Crystal	Symmetry	System	Functional	Remark	net magnetic moment μ [Bohr magnetons per atom]
RhMn3	#221	(111)-oriented surface, 6.2 Å film	PBEsol	doubtful	0.57
InCo2Y	#51	(001)-oriented surface, 7.1 Å film	HSE06	-	0.83
Pt6Ni5P	Immm	(001) surface, 11.5 Å film	PBEsol	-	0.34
In2CoSc3	#123	-	mBEEF	-	0.08
Ni2Pt5Co2Fe	#123	(110)-oriented surface, 7.6 Å film	BEEF-vdW	-	1.00
Al3Fe8	#166	(10-11)-oriented surface, 3.4 Å film	PBEsol+SOC	-	1.76
Co8Si	#139	(110)-oriented surface, 15.6 Å film	r2SCAN	-	1.55
CoPd	P-6m2	(11-20) surface, 4.0 Å film	r2SCAN	-	1.20